crystal & space group & system & method & result \\
\hline
CdSn$_{2}$O$_{3}$ & P2$_{1}$/m, No. 11 & - & DFT-PBEsol & density 6.302 g/cm³; mean distance to the nearest neighbour 2.132 Å; lattice constant a 6.246 Å; lattice constant b 4.101 Å; lattice constant c 8.258 Å; β of the conventional cell 97.66 ° \\
HfTiZr2O8 & I-42m & -0.75% biaxial strain in the (110) plane & DFT-PBE & lowest optical phonon at the zone centre (negative if imaginary) 89.34 cm⁻¹; mean electronic relative permittivity 5.602; long-wavelength refractive index (mean over directions) 2.367 \\
In$_{2}$GaAlN$_{4}$ & Cm, No. 8 & uniaxially strained by -0.75% along [100] & DFT-PBEsol & mean electron mass 0.09 m_e \\
Al$_{2}$AsBi & P3m1, No. 156 & - & PET-OMat-S (machine-learned potential) & lowest optical phonon at the zone centre (negative if imaginary) 29.73 cm⁻¹ \\